{"compound": "titanium disilicide (TiSi2)", "space_group": "Fddd, No. 70", "system": "Ag substitutional on Ti (Ag_Ti), axes labelled so that c > b > a", "method": "LAK + defect scattering theory", "remark": "not checked against measurements", "average residual resistivity per at.% over crystal directions, dilute limit [μΩ cm per at.%]": 40.8}
{"compound": "calcium disilicide (CaSi2)", "space_group": "R-3m, No. 166", "system": "Si interstitial (Si_i)", "method": "LAK + defect scattering theory", "remark": "not checked against measurements; another form may be the real one", "average residual resistivity per at.% over crystal directions, dilute limit [μΩ cm per at.%]": 25.9}
{"compound": "hafnium monosilicide (HfSi)", "space_group": "Pnma, No. 62", "system": "interstitial Cl atom (Cl_i)", "method": "r2SCAN + defect scattering theory", "remark": "not checked against measurements; only the initial slope, as a whole at.% may add far less; spin-orbit coupling would change it", "average residual resistivity per at.% over crystal directions, dilute limit [μΩ cm per at.%]": 60.7, "specific residual resistivity along the a axis (dilute limit) [μΩ cm per at.%]": 63.4, "dρ_0,b/dc (c → 0) [μΩ cm per at.%]": 58.6, "out-of-plane (c-axis) residual resistivity per at.%, dilute limit [μΩ cm per at.%]": 60.1}
{"compound": "aluminum (Al)", "space_group": "Fm-3m, No. 225", "system": "Ru substitutional (Ru_Al)", "method": "LAK + defect scattering theory", "residual resistivity increase per at.% of defects, dilute limit [μΩ cm per at.%]": 6.11}
{"compound": "nickel monoaluminide (NiAl)", "space_group": "Pm-3m, No. 221", "system": "Co substitutional on Al (Co_Al)", "method": "RPBE + defect scattering theory", "remark": "not checked against measurements; the functionals differ widely", "residual resistivity increase per at.% of defects, dilute limit [μΩ cm per at.%]": 10.9}
{"compound": "pentatungsten trisilicide (W5Si3)", "space_group": "I4/mcm, No. 140", "system": "W on the Si site (W_Si), Si-8h site", "method": "RPBE + defect scattering theory", "remark": "not checked against measurements; spin-orbit coupling would change it", "average residual resistivity per at.% over crystal directions, dilute limit [μΩ cm per at.%]": 56.6}
{"compound": "CuAl", "space_group": "C2/m, No. 12", "system": "Mg substitutional on Al (Mg_Al), the 4i Al position whose shortest interatomic distance is 2.50 Å, to Cu, lattice parameter β = 125°", "method": "LAK + defect scattering theory", "remark": "not checked against measurements", "average residual resistivity per at.% over crystal directions, dilute limit [μΩ cm per at.%]": 1.54}
{"compound": "AuAl", "space_group": "P21/m", "system": "Al vacancy, the 2e Al site whose nearest neighbor is Au at 2.59 Å, cell with β = 92°", "method": "PBEsol + defect scattering theory", "remark": "not checked against measurements", "average residual resistivity per at.% over crystal directions, dilute limit [μΩ cm per at.%]": 10.9}